Calculated properties

Sn3SSe5, 2D sheet by HSE => calculated widest gap near the Fermi level 1.616 eV, calculated gap between filled and empty levels 1.616 eV